DFT results

According to HSE06 hybrid DFT, a thin film exposing the (001) face of SrZn (thickness ~12 Å, Cd replacing the outermost Zn atoms) has a DOS near EF (about ±0.2 eV) of 0.695 states/eV per atom.
According to r²SCAN+SOC, a neutral Pd-on-S antisite defect in Pd6S (P-31c, No. 163) (Pd-rich case, periodic cell with 42 atoms) (remark: doubtful: it includes the strain energy of another functional's geometry) has a formation energy of 3.00 eV.
According to r2SCAN meta-GGA, the (001) face of CaNiGa2 (Cmcm, No. 63) (thickness t = 10.3 Å) has an E_vac − EF of 4.15 eV.
At the DFT (PBEsol) level, Y3Ni2CuAl3 (P-62m, No. 189) shows a formation enthalpy of -0.55 eV per atom.
According to r²SCAN+rVV10, Ti replacing vanadium in V2AlF9 (P-3m1, No. 164) (sublattice concentration 1/6) has a calculated occupied-unoccupied gap of 0.073 eV.
At the TASK level, Sr2CaP4 (Fdd2, No. 43) shows a hole conductivity effective mass (directional harmonic mean) of 1.450 mₑ.
At the MACE-MPA-0 (machine-learned potential) level, O replacing N (next to 6 Nb) in HfTa2Nb3N6 (P-6m2, No. 187) (sublattice concentration 1/24) shows a ΔE_sub of -0.20 eV.
According to DFT (PBEsol), Ru replacing Fe (next to 4 Fe and 8 Pd) in Fe3Pd4Ni (C2/m, No. 12) (sublattice concentration 1/12) has a DOS near EF (about ±0.4 eV) of 0.925 states/eV per atom, a spin polarisation of the electronic states near the Fermi level of -45.77 %, a net spin magnetisation per cell of 42.16 Bohr magnetons and a maximum site-projected spin moment of 3.203 Bohr magnetons.
At the DFT (PBEsol) level, the (100) face of Rh3Cu (I4/mmm, No. 139) (thickness t = 7.5 Å) shows a specific surface energy of 2.53 J/m².
At the HSE06 hybrid DFT level, the (11-20) face of LaTaSi3 (P6_3/mmc, No. 194) (thickness t = 9.3 Å) (remark: doubtful: it includes the strain energy of another functional's geometry) shows a specific surface energy of 1.80 J/m².
According to DFT (PBEsol), the (11-20) face of niobium gallium carbide MAX phase (thickness t = 4.7 Å) has an E_vac − EF of 3.68 eV.
According to PBEsol+SOC, a neutral Pd vacancy in PdSnSe3 (C2/m, No. 12) (periodic cell with 30 atoms) (remark: doubtful: the moment doesn't fit the electron count, so bands are partly filled on this k-mesh) has a net spin magnetisation per cell of 1.776 Bohr magnetons, a maximum site-projected spin moment of 0.219 Bohr magnetons and a maximum absolute site-resolved orbital moment m_orb of 0.007 Bohr magnetons.
According to HISS, MnGeO3 (C2/c) (remark: not the ground state) has a magnetic moment per atom of 1.00 μB/atom.
According to HISS, a two-dimensional crystal of Pt3Se4Te2 (remark: doubtful) has an IP of 5.42 eV.
At the DFT-LDA level, Co14Al23Ge (P1, No. 1) shows a DOS near EF (about ±0.4 eV) of 0.567 states/eV per atom.
At the DFT (PBEsol) level, the (010) face of CuMnBiSe3 (P2_1/m, No. 11) (thickness t = 5.9 Å) (remark: not the ground state) shows a magnetic moment per atom of 0.61 μB/atom.
According to PET-OMat-S (machine-learned potential), Tb2B2C3 (Cmmm) has a formation enthalpy of -0.35 eV per atom.
According to DFT (PBEsol), Hf3Ti2C5 (Immm, No. 71) has a mean atomic volume of 11.3 A^3/atom.
According to PBEsol+DMFT, the (100) face of BaCrS2 (P4/nmm, No. 129) (thickness t = 11.4 Å) has a largest long-lived d-shell local moment in the paramagnetic state of 4.258 Bohr magnetons and a max. d-shell μ_inst of 4.347 Bohr magnetons.
According to HSE06 hybrid DFT, the (010) surface of NaSO2Br (P21/m) (8.2 Å film) has an electron affinity (EA) of 4.79 eV.
At the HISS level, a thin film exposing the (100) face of Pt2ZnGa2 (around 14 Å in thickness, indices relative to the ordered structure's axes, outermost Ga exchanged for Sn) shows a DOS near EF (about ±0.2 eV) of 0.213 states/eV per atom.
According to r2SCAN meta-GGA, Te replacing I in RbGeBr2I (P2_1/m, No. 11) (sublattice concentration 1/6) (remark: doubtful: it includes the strain energy of another functional's geometry) has a ΔE_sub of 1.93 eV.
According to DFT (PBEsol), the (010) face of FeCo6Ga5 (Cmmm, No. 65) (thickness t = 6.0 Å) has a specific surface energy of 1.71 J/m².
According to optB86b-vdW, the (010) face of NbPdSi (Pnma, No. 62) (thickness t = 9.4 Å) has an E_vac − EF of 4.59 eV.
At the HISS+SOC level, the (11-20) surface of MgPb4S2Se3 (R3m) (4.2 Å film) (remark: doubtful: the cells may differ in a second way, such as a distortion that only some of them made, so their differences needn't come from the stated change) shows a calculated VBM–CBM gap of 2.45 eV.
According to r2SCAN meta-GGA, neutral interstitial Y in Y6SbTe3S2 (C2/m, No. 12) (periodic cell with 36 atoms) has a DOS near EF (about ±0.4 eV) of 0.434 states/eV per atom.
At the r2SCAN meta-GGA level, Hf replacing Nb in Zr4NbAu3 (P4/mmm, No. 123) (sublattice concentration 1/4) shows a unit-cell edge length a of 3.220 Å, a cell length c of 15.51 Å, an average bond length at the dopant site (8 nearest neighbors) of 3.038 Å and a relative change in mean atomic volume of 0.675 %.
According to TPSS, Ge replacing Al in Hf2RhAl3 (R-3m, No. 166) (doped with 16.7% germanium) has a DOS near EF (about ±0.4 eV) of 0.745 states/eV per atom.
At the r2SCAN meta-GGA level, Ge replacing Sn in A15 V3Sn (Pm-3n, No. 223) (sublattice concentration 1/8) shows a unit-cell edge length a of 4.912 Å, an average bond length at the dopant site (12 nearest neighbors) of 2.655 Å and a relative change in mean atomic volume of -1.398 %.
According to HSE06 hybrid DFT, neutral interstitial O in CaMg4Rh (Pmma, No. 51) (48-atom host supercell, chemical potentials taken from the elemental phases) (remark: doubtful: it includes the strain energy of another functional's geometry) has a formation energy of -4.58 eV.
According to r²SCAN+SOC, Ca6Sn2NF (Fm-3m, No. 225) has a mean atomic volume of 23.4 A^3/atom.
At the GLLB-SC level, ZrSnSe4 (Cmc2_1, No. 36) (remark: doubtful) shows a CBM effective mass of 0.53 mₑ.